| compound | system | functional | mean Born effective charge of As (perpendicular to c) [e] | mean Born effective charge of As (along c) [e] |
|---|---|---|---|---|
| As-doped wurtzite Al0.67Sc0.33N (8.33% anion substitution) | relaxed lattice parameters and positions (zero stress), one Al32Sc16N44As4 SQS, no configurational averaging | r2SCAN+rVV10 | -2.04 | -2.90 |